formula; case; functional; position of the band's lowest-lying mode in the harmonic approximation [1/cm]; ω_harm (highest mode of the band) [1/cm]
hydrogen-terminated silicon (100)-(2×1) with one hydrogen atom at each end of every dimer; band of the bend of SiH bonded to three Si (4 modes per cell) at the reacting site before the step Si-H* + HfBr4 → Si-HfBr3* + HBr, 1.2 nm² cell; r²SCAN+rVV10; 613; 621